vacuum-separated ZrO2 (101) slab containing 6 cation planes and constructed from the tetragonal structure (space group P42/nmc), Miller indices based on a 3.6 × 3.6 × 5.2 Å unit cell, unpassivated, 2 Gd_Zr + 1 V_O per 45 Å² cell, Gd in the surface cation layer; one-shot HSE06 on r²SCAN+rVV10 orbitals and geometries (remark: not checked against measurements); ΔE_sol (host + bixbyite Gd2O3 → doped host + monoclinic ZrO2): -0.786 eV per Gd